Ti5C4 in I4/m by GFN1-xTB (tight binding) -> lowest q = 0 optical phonon frequency ν_opt (minus sign if imaginary) 200.6 cm-1